With DFT-r2SCAN, we obtain for a Cu atom occupying a Hf lattice site in monoclinic HfO2 (net spin 2 μB at charge -1 and 1 μB at charge -2, in a metastable form at charge -1) (remark: such energies were too low in their lab check) a vertical photoluminescence energy for electron capture at charge -1 of 2.18 eV.
With DFT-HSE06, we obtain for a P atom occupying an O lattice site in α-quartz SiO2 (net spin 1 μB at charge +4 and 0 μB at charge +3, in a metastable form at charge +3) (remark: it has rearranged away from the named sites; one charge is never the lowest (negative U); a lower electronic state was found; an unsure charge correction; such energies were too low in their lab check) a vertical photoluminescence energy for electron capture at charge +4 of 3.45 eV, a vertical photoionisation energy for electron release from charge state +3 of 5.75 eV, a vertical emission energy for radiative hole capture at charge state +3 of 2.07 eV and an optical ionization energy (vertical) for hole detrapping from charge +4 of 4.37 eV.